{"compound": "Ta (tantalum)", "space_group": "P4_2/mnm", "system": "vacancy-trapped sulfur, energetically favoured Ta site, S bonded to 8 Ta, with vacancy creation, precursor H2S releasing H2 as S source", "method": "r2SCAN meta-GGA", "remark": "not checked against measurements", "energy of solution ΔE_sol (ZPE not included) [eV]": -0.38, "E_sol (with ZPE) [eV]": -0.48}
{"compound": "rutile magnesium fluoride", "space_group": "P4_2/mnm", "system": "point defect W_{i}", "method": "r2SCAN with HSE06 band edges", "remark": "a lower state may be missing; spin-orbit coupling matters here, and is left out; less sure for a partly filled d or f shell; the host's gap may be too narrow", "E(+1/0) - E_VBM [eV]": 7.42, "E_CBM - E(+1/0) [eV]": 2.05, "E(0/-1) - E_VBM [eV]": 8.37, "E_CBM - E(0/-1) [eV]": 1.10}
{"compound": "Si3N4", "system": "recoiling N atom, β-Si3N4 structure, on a threefold axis, bonded to 3 Si, 182-atom cell at 0 K, kicked about 3° off the line of one of its bonds, towards that neighbour, 3° from pointing at a bonded neighbour, 87° from the c axis, on a line that passes 0.1 Å from the Si atom 1.7 Å ahead, one trajectory after a recoil of 51.4 eV", "method": "HSE06 on r2SCAN geometries", "remark": "not checked against measurements", "trajectory's peak potential energy above that of the defect-free crystal [eV]": 41.90}
{"compound": "F dopant at the O site of amorphous Ga-Zn-O with cation ratio Ga:Zn = 2:1", "system": "charge state +1, F⁻ ion bound to Ga (1.95 Å) and Ga (2.18 Å)", "method": "r2SCAN meta-GGA", "remark": "a learned potential made the glass", "highest harmonic vibrational frequency of the defect atoms (host fixed) [cm-1]": 382, "net charge on that F (Bader partitioning) [e]": -0.81}
{"compound": "α-quartz SiO2", "space_group": "P3221", "system": "Mg on Si's site next to interstitial Li, in its lowest form at each charge", "method": "HSE06 hybrid DFT", "remark": "the supercell may bias an open shell's anisotropy; not checked against measurements", "formation energy relative to the unstrained crystal at -1.5% hydrostatic volume strain, defect charge 0 [meV]": 77, "formation energy relative to the unstrained crystal at +1.5% hydrostatic volume strain, defect charge 0 [meV]": -75, "formation enthalpy change of the defect in charge state 0 with -2% equibiaxial strain in the (001) plane [meV]": 220, "formation enthalpy change of the defect in charge state 0 with +2% equibiaxial strain in the (001) plane [meV]": -259, "change in defect formation energy at -1% strain under uniaxial stress along [100] for charge state 0, most favorable orientation [meV]": 8, "change in defect formation energy at +1% strain under uniaxial stress along [100] for charge state 0, most favorable orientation [meV]": -86}
{"compound": "reaction Rh(C2H4)2(acac)* → Rh(C2H4)2* + acac* on Rh(111) precovered with 10.2 H per nm²", "system": "1.57 nm² cell, acac: acetylacetonate", "method": "harmonic transition-state theory on RPBE//rev-vdW-DF2", "remark": "any barrier to entering the layer is left out; may be too fast, as any rise to the separated fragments isn't counted", "base-10 logarithm of the reaction probability per incident gas molecule at 300 °C, if not blocked by the layer": -17.9}
{"compound": "Bi substituting for Ir in amorphous Ir45Ta55", "system": "arithmetic mean over sites", "method": "PBEsol on r2SCAN geometries", "remark": "not checked against measurements; a learned potential made the glass; only 1 site gave a value; sites were chosen for an easy hop of the host's atom", "binding energy of the solute–V_Ir pair at neighbouring sites (positive = bound) [eV]": 0.35, "migration barrier into a neighboring Ir vacancy [eV]": 0.32}
{"compound": "a 5-atom Ag cluster on Mo(110), with half a layer of O in threefold hollows (2×1)", "system": "lowest form found, unreacted with the surface", "method": "r2SCAN+rVV10", "remark": "this method missed its lab check; a larger cell may hold a lower, longer shape; rests on an intact structure that is metastable against reacting with the surface", "ΔE of fission into supported clusters of size 3 and 2 [eV]": -0.57}
{"compound": "AlGaSb2", "space_group": "P-4m2", "system": "point defect Ag_{Al}, ordered alloy, chemical potentials referenced to the elemental phases", "method": "r2SCAN+rVV10 with HSE06 band edges", "remark": "not checked against measurements", "E_form (EF at midgap) [eV]": 1.89, "preferred defect charge q with the electron chemical potential at mid-gap [e]": -2}
{"compound": "4H-silicon carbide", "system": "Al_{Si}–Va_{C}, C at the h site, Si at the k site, total moment 0 μB for q = +1 and 1 μB for q = 0, metastable geometry for q = +1", "method": "HISS", "remark": "such barriers missed their lab check, and real ones can be far lower", "electron capture barrier from Marcus theory (initial charge state +1) [eV]": 0.40, "height of the crossing point above the initial-state minimum in the configuration coordinate diagram, hole capture at q = 0 [eV]": 1.60, "Marcus barrier for hole capture in charge state 0 [eV]": 1.60}
{"compound": "surface-hydroxylated m-HfO2(001) (7.6 OH_br/nm²)", "system": "Mo atom (in MoO2; bonded to 2 O, and to 3 O of the surface) of the adsorbed product of the step O-H* + O-MoO2Cl* → (O)2MoO2* + HCl (earlier: MoO2Cl2 binds at O-H and loses Cl as HCl), adsorption density 0.95 nm⁻²", "method": "HSE06 ΔSCF on r2SCAN+rVV10 geometries", "remark": "its lab check passed, but had no case like this; its calibration, in a metal, may not carry over; the product may have lower forms; less sure, as electrons probably drifted into a level that the hole pulls down; functionals disagree widely; less sure for a transition metal in a compound", "Mo 3d5/2 binding energy (referenced to the vacuum level of the adsorbate-free surface, calibrated to one measured line) [eV]": 238.29}
{"compound": "Si (silicon)", "space_group": "Fd-3m", "system": "ordered Se-for-Si substitution (1 per 16 Si sites), cell formula Si15Se, SG R3m, charge 0, shear plane (111), shear direction [11-2], other σij = 0", "method": "r2SCAN meta-GGA", "remark": "the cell distorts with no load, and only one orientation of that was followed; a metastable form, as the cell has a lower one with no load", "strain perpendicular to the slip plane at a shear strain of 11.8% [%]": 0.1}
{"compound": "cubic zinc-blende ZnS with 8.33% of the cations substituted by Mg", "system": "zero external stress, random alloy modelled by one Zn44Mg4S48 SQS", "method": "r2SCAN meta-GGA", "remark": "the same calculation in HSE06 missed its lab check", "theoretical energy band gap (counting any defect levels) [eV]": 2.79}
{"compound": "amorphous oxide of In and Zn in the atomic ratio 1:5", "system": "Zn atom (neighbours O at 1.97, 2.01 and 2.03 Å; H at 1.67 Å; nearest metal Zn at 2.67 Å; 1.67 Å from the defect) at an O vacancy holding one H (charge +1; as H on metal; the missing O was bonded to 4 Zn; nearest metals Zn at 1.9 Å, Zn at 2.0 Å, Zn at 2.2 Å, Zn at 2.3 Å and Zn at 2.7 Å)", "method": "HSE06 ΔSCF on r2SCAN geometries", "remark": "not checked against measurements; a learned potential made the glass; without the cell's charged background, about 0.2 eV higher per unit of positive charge", "Zn 2p binding energy relative to the average for zinc in the defect-free film [eV]": 0.36}
{"compound": "second transition state in the aqueous oxidation of the Si-P bond of Si(OH)3-PH2 (a cluster model of phosphorus-doped silicon) by peracetic acid", "system": "3 further explicit waters, etchant at 1 mol/L, multistep oxidation; at this point: Si-O forms", "method": "B3LYP-D4/C-PCM", "interatomic distance r(Si-P) for the bond to the departing group [Å]": 2.288, "imaginary frequency (absolute value) [cm-1]": 108, "bond-forming Si–O distance [Å]": 2.383, "bond angle between the attacking and departing groups [degrees]": 76}
{"compound": "amorphous oxide of In and Zn in the atomic ratio 2:1", "system": "Zn atom (bonded to 4 O; 3.94 Å from the defect) at interstitial H (charge -1; as a hydroxyl; nearest metals Zn at 2.3 Å, Zn at 2.4 Å, Zn at 2.7 Å, In at 2.7 Å and In at 3.0 Å)", "method": "r2SCAN meta-GGA", "remark": "such values missed their lab check; a learned potential made the glass; it may ionize in a larger cell; metals trap two of the electrons, and in HSE06 such forms are almost never as stable as charge +1", "zinc-67 quadrupolar coupling C_Q [MHz]": 22.9, "quadrupolar asymmetry parameter ηQ": 0.39}
{"compound": "reaction SiH2Cl2* → SiHCl2* + H* on Si-terminated IrSi(011) (axes b < a < c) precovered with 4.4 PF3 per nm²", "system": "simulation cell of 1.57 nm² in the surface plane", "method": "harmonic transition-state theory on optB88-vdW//rev-vdW-DF2", "remark": "the same calculation in rev-vdW-DF2 missed its lab check on clean surfaces' barriers", "log10 of the forward rate constant in s⁻¹ at 200 °C": 4.0, "log10 of the forward rate constant in s⁻¹ at 300 °C": 5.2, "log10 of the forward rate constant in s⁻¹ at 400 °C": 6.1, "300 °C reverse rate constant per site at unit coverages, log10(k/s⁻¹)": 7.2, "base-10 logarithm of the reaction probability per incident gas molecule at 300 °C, if not blocked by the layer": -6.9}
{"compound": "tetragonal SrTiO3", "space_group": "I4/mcm", "system": "Na on Sr's site, charge -1, atom: Sr with 12 O at 2.65 to 2.88 Å, 3.9 Å from the defect", "method": "HSE06 ΔSCF on r2SCAN geometries", "remark": "such values missed their lab check, which had only other elements", "EB(Sr 3d) − EB(Sr 3d, perfect crystal) [eV]": 0.05}
{"compound": "surface reaction PH3_ads → PH2_ads + H_ads on tetragonal MoSi2(110) terminated by both Mo and Si atoms", "method": "rev-vdW-DF2", "remark": "not checked against measurements", "reaction energy relative to isolated adsorbed species, without coadsorbate interactions [eV]": 0.12}
{"compound": "a shorted capacitor of tetragonal (P4mm) BaTiO3 (001) between Pt(001) electrodes", "system": "17 cation planes thick, ending in BaO, at -3% biaxial strain, fcc Pt strained to fit the film, abrupt single-domain model", "method": "r2SCAN+rVV10", "remark": "not checked against measurements", "lower principal epitaxial strain of the electrode on the film (tensile positive) [%]": -2.3, "highest eigenvalue of the in-plane strain tensor of the electrode matched to the film (tension positive) [%]": -2.3}
{"compound": "WO2ClF + HF → WO2F2 + HCl (gas-phase protonolysis)", "method": "CCSD(T)//ωB97X-D3(BJ)", "remark": "the same calculation in ωB97M-V missed its lab check on activation energies; its basis overbinds saddles with such heavy atoms, so the barrier is probably too low", "activation enthalpy ΔH‡ at 298 K for the singlet pathway from isolated reactants [kJ mol⁻¹]": 32.5}
{"compound": "amorphous oxide with a metal composition of In:Ga:Zn = 1:4:1", "system": "O atom (neighbours Ga at 1.82 Å (which has 4 O), Ga at 1.87 Å (5 O), Zn at 1.94 Å (4 O)), undefected host, quenched structure no. 6, broadening width 1 eV, energies corrected to reproduce the experimental peak in ZnO", "method": "LAK with a full core hole on r2SCAN geometries", "remark": "not checked against measurements; a learned potential made the glass", "O K-edge XAS peak cross-section (1st of 4 peaks) [Mb]": 0.94, "σ_abs at O K-edge peak 2 of 4 [Mb]": 0.81, "σ_abs at the 3rd of 4 O K-edge peaks [Mb]": 0.52, "O K-edge NEXAFS peak height (absolute cross section, 4th of 4 peaks) [Mb]": 0.42}
{"compound": "wurtzite gallium nitride", "system": "Fe_{Ga}–Be_{i}, charge +1, spin 2, about Cs symmetry, nucleus: N with 1 Be at 1.65 Å, 3 Ga at 1.98 to 2.03 Å and 1 Fe at 2.19 Å, 2.19 Å from the atom with the most spin, mean of 2 alike", "method": "HSE06 hybrid DFT", "principal component of A(¹⁴N) with the smallest absolute value [MHz]": 3.04, "nitrogen-14 hyperfine interaction tensor eigenvalue with the middle absolute value [MHz]": 3.58, "¹⁴N HFC tensor principal value of greatest magnitude [MHz]": 5.55, "core spin-polarisation contribution to the ¹⁴N Fermi contact term [MHz]": -0.51}
{"compound": "hydroxylated α-Al2O3(0001) (15.3 bridging OH/nm²)", "system": "band of the rock of CH3 bonded to Si (mixed with the antisymmetric Si-C stretch of CH3 bonded to Si; the 3rd highest in wavenumber of 3 such; 2 modes per cell) at the reacting site before the step O-SiMe3* + Al2Me6 → O-Al2Me5* + SiMe4 (earlier: SiMe3(NMe2) binds at O-H and loses NMe2 as HNMe2), lateral cell size 1.4 nm²", "method": "DFT (PBEsol)", "remark": "such values missed their lab check in r2SCAN+rVV10", "intensity-weighted ⟨ν̃_harm⟩ [cm-1]": 637}